DFT results

Compound & Space group & System & Functional & Remark & Result \\
\hline
Cu$_4$Pd$_4$La$_3$ & Immm, #71 & ε_[100] = +1%, uniaxial & HSE06 & - & density of states within about 0.4 eV of the Fermi energy 0.358 states/eV per atom; energy difference ΔE with respect to the unstrained lattice 0.491 meV per atom; uniaxial normal stress (compression negative) 0.844 GPa \\
Ti$_2$TaCa$_3$O$_9$ & P-3m1, #164 & - & PBEsol & - & density of states within about 0.4 eV of the Fermi energy 0.188 states/eV per atom \\
InC4S2F2 & P-1 & - & vdW-DF-C09 & - & density of states within about 0.4 eV of the Fermi energy 0.119 states/eV per atom \\
TlAg$_2$O$_4$ & I4$_1$/a, #88 & - & rMS-RPBEl & doubtful: the average over energy may be far from the value at the Fermi level itself, and can even change the other way & density of states within about 0.4 eV of the Fermi energy 0.470 states/eV per atom \\
AlPtSr & P2$_1$3, #198 & - & PBEsol & - & density of states within about 0.4 eV of the Fermi energy 0.508 states/eV per atom \\
SnVTi$_2$ & P4$_2$/mmc, #131 & - & PBEsol & - & density of states within about 0.4 eV of the Fermi energy 1.365 states/eV per atom; isotropic shear modulus μ (Hill approximation) 25.13 GPa; VRH-averaged elastic modulus E 70.82 GPa; largest on-site spin moment 1.172 μB; ν$_H$ 0.409; longitudinal wave velocity of the polycrystalline aggregate 4.942 km/s \\
Pd$_{12}$NbZrSb$_2$ & I4/mmm, #139 & ε_[100] = +0.8%, uniaxial & HSE06 & - & density of states within about 0.4 eV of the Fermi energy 0.360 states/eV per atom \\
BaSrCdLaTe4 & P2/m & - & r2SCAN+SOC & doubtful: the average over energy may be far from the value at the Fermi level itself, and can even change the other way & density of states within about 0.4 eV of the Fermi energy 0.452 states/eV per atom \\
SbTeSe4 & C2/m & C2/m order & LDA & - & density of states within about 0.4 eV of the Fermi energy 0.374 states/eV per atom \\
In4HgTe3 & Pmmm & - & r2SCAN & - & density of states within about 0.4 eV of the Fermi energy 0.399 states/eV per atom \\
Bi$_3$La$_4$Te & P2/c, #13 & -1% (100) biaxial strain & HSE06 & - & density of states within about 0.4 eV of the Fermi energy 0.273 states/eV per atom; energy difference ΔE with respect to the unstrained lattice 1.808 meV per atom; mean in-plane normal stress in the tension-positive convention -0.816 GPa \\
NiMnBaAs$_2$ & I-4m2, #119 & up-up-down spin configuration & HSE06 & - & density of states within about 0.4 eV of the Fermi energy 0.307 states/eV per atom; spin polarization near the Fermi level 28.94 %; largest on-site spin moment 3.893 μB \\
Mg$_3$Ni$_2$Mn & P4/mmm, #123 & - & LDA & not the ground state & density of states within about 0.4 eV of the Fermi energy 0.668 states/eV per atom; largest on-site spin moment 3.343 μB \\
LuSe$_5$ & Cmcm, #63 & +1.5% (010) biaxial strain & rev-vdW-DF2 & - & density of states within about 0.4 eV of the Fermi energy 0.560 states/eV per atom; energy difference ΔE with respect to the unstrained lattice 3.559 meV per atom; mean in-plane normal stress in the tension-positive convention 1.230 GPa \\
Bi$_2$SbS$_4$ & Imma, #74 & ε_[100] = -1%, uniaxial & PBEsol & - & density of states within about 0.4 eV of the Fermi energy 0.322 states/eV per atom; energy difference ΔE with respect to the unstrained lattice 0.073 meV per atom; uniaxial normal stress (compression negative) -0.084 GPa \\
Nb2V2Pt & P2/m & - & AM05 & - & density of states within about 0.4 eV of the Fermi energy 1.169 states/eV per atom \\
SrLaO4 & C2/m & C2/m order with 54% unlike pairs & r2SCAN & - & density of states within about 0.4 eV of the Fermi energy 0.902 states/eV per atom; total-energy difference E − E(ordered Cm) -11.62 meV per atom \\
Ca2CrP3 & P-1 & -3% biaxial strain in the (001) plane, other dimensions held & LDA & - & density of states within about 0.4 eV of the Fermi energy 0.441 states/eV per atom \\
Hf$_4$Se$_7$Te & P3m1, #156 & - & vdW-DF-cx & - & density of states within about 0.4 eV of the Fermi energy 0.190 states/eV per atom \\
chromium titanium aluminum carbide & P6$_3$/mmc, #194 & - & r2SCAN & - & density of states within about 0.4 eV of the Fermi energy 0.470 states/eV per atom; spin polarization near the Fermi level 39.65 %; largest on-site spin moment 2.091 μB \\
Si$_7$C$_6$Ge & R3m, #160 & - & r2SCAN-L & - & density of states within about 0.4 eV of the Fermi energy 0.130 states/eV per atom \\
Ni$_4$Co$_3$RuGe$_4$ & P3m1, #156 & - & mBEEF & - & density of states within about 0.4 eV of the Fermi energy 0.572 states/eV per atom; spin polarization near the Fermi level -14.29 %; largest on-site spin moment 1.306 μB \\
AgCo & R-3m, #166 & spin-unpolarized & LDA & - & density of states within about 0.4 eV of the Fermi energy 2.032 states/eV per atom \\
AlZnIr$_2$ & Pm-3m, #221 & - & GAM & doubtful & density of states within about 0.4 eV of the Fermi energy 0.290 states/eV per atom \\